Calculated properties

crystal & case & method & remark & ¹⁷O quadrupolar coupling constant C_Q [MHz] & asymmetry parameter of the nuclear quadrupole interaction \\
\hline
amorphous InGaZnO4 of low density (5.24 g/cm³) & O atom (bonded to 2 In and 1 Zn; 2.69 Å from the defect) at interstitial H (charge -1; as a hydroxyl; nearest metals Zn at 2.4 Å, In at 2.7 Å, Zn at 2.8 Å, In at 2.9 Å and In at 2.9 Å) & r2SCAN & such values missed their lab check; a learned potential made the glass; it may ionize in a larger cell; metals trap two of the electrons, and in HSE06 such forms are almost never as stable as charge +1 & 3.66 & 0.47 \\